ordered WSe<sub>0.5</sub>S<sub>1.5</sub>, nanosheet / LDA (remark: doubtful) / E<sub>vac</sub> − E<sub>VBM</sub>: 5.6 eV
monoclinic SiGe<sub>2</sub>N<sub>4</sub> (space group P2<sub>1</sub>/m) / PBEsol / volume per atom: 12 A^3/atom